isolated slab with 6 metal-atom layers built from bulk P21/c HfO₂ in the (100) orientation, 27 Å² surface cell, each side modified by 1 × (−3 O, +2 N)
functional: r2SCAN+rVV10
remark: not checked against measurements
tensile surface stress along the 5.18 Å in-plane lattice vector (compression negative): -3.39 N/m
surface stress f_⊥ (perpendicular to the 5.18 Å cell edge, positive for tension): -2.99 N/m
absolute off-diagonal component of the surface stress tensor, with one axis along the 5.18 Å cell edge: 3.03 N/m